First-principles data

Zr$_{10}$Ga$_{6}$C (P-31m, No. 162), neutral Zr vacancy (site 2 of 3), 34-atom simulation cell by HSE06 -> electronic DOS in a window of about ±0.4 eV centered on the Fermi energy 0.559 states/eV per atom
WMoS2Te2 (R3m), Bi substituting for Mo, 1 in 4 by r2SCAN+rVV10 -> length of lattice vector a 3.403 Å, c 40.68 Å, average of the 6 shortest interatomic distances from the doping site 2.892 Å, change in average atomic volume 4.285 %
(110) Au$_{3}$Ag$_{2}$ surface (I4/mmm, No. 139), 6.1 Å thick film by HSE06 (remark: doubtful) -> electronic DOS in a window of about ±0.2 eV centered on the Fermi energy 0.244 states/eV per atom
BaSrCuGe, (11-20) slab, with a thickness of about 9 Å, orientation given in the ordered crystal's own axes by LDA -> vacuum work function 2.87 eV
Pt$_{12}$AgZn$_{3}$ (P4/mmm, No. 123), neutral Ag on the Pt site (site 3 of 5), 32-atom host supercell, chemical potentials taken from the elemental phases by SevenNet-l3i5 (machine-learned potential) -> formation energy 0.25 eV
ZrTiSe$_{4}$ (P2/m, No. 10), substitutional Bi impurity at the Se site (next to 2 Ti and 1 Zr), with 12.5% bismuth by rVV10 -> electronic DOS in a window of about ±0.4 eV centered on the Fermi energy 0.475 states/eV per atom
(100) InAlSe$_{2}$ surface (P-1, No. 2), 9.9 Å thick film by PBEsol -> average distance from each atom to its closest neighbor 2.505 Å, slab thickness d between the centres of the outermost atoms 8.521 Å, shortest interatomic distance 2.264 Å
CsMg3CdAs3 (Pmm2), neutral F interstitial, 32-atom cell by r2SCAN -> maximum displacement of a host atom from its unrelaxed position 0.238 Å
MgCdTe2 (Pmc21), (110) surface, 4.0 Å film by r2SCAN+D4 -> theoretical E$_{g}$ (direct) 2.758 eV
GeSi3C (R-3m), (11-20) surface, 5.4 Å film by HISS (remark: doubtful: it includes the strain energy of another functional's geometry) -> surface energy per unit area 1.21 J m-2
SrPb$_{4}$Se$_{2}$S$_{3}$ (Immm, No. 71) by r2SCAN (remark: doubtful) -> electron band mass 0.43 m₀
La$_{4}$Au$_{3}$Ag (Pm, No. 6), substitutional Hf impurity at the La site (site 4 of 4), sublattice concentration 1/16 by HSE06 -> electronic DOS in a window of about ±0.4 eV centered on the Fermi energy 0.682 states/eV per atom